First-principles data

| Formula | Space group | System | Theory | Volume [Å³/atom] |
|---|---|---|---|---|
| Cu2Mg2Ba3P4 | P-3m1, no. 164 | - | WC | 23.6 |
| Ga2AlInO6 | Cm, no. 8 | - | LDA | 10.9 |
| La2O2BrI | P4mm | - | HISS+SOC | 25.4 |
| Al3NiZnIrZr3 | P-6, no. 174 | - | TPSS | 16.8 |
| Ba2CaAl | P4mm | - | PBEsol | 40.3 |
| CdSbO2I | P21/m | - | HSE06 | 21.1 |
| Cd2Hg3S5 | R3m | - | Stillinger-Weber (force field) | 25.0 |
| Sc2S2Se | Immm, no. 71 | uniaxial strain ε = +1% along [001] | PET-MAD-S 1.6 (machine-learned potential) | 23.1 |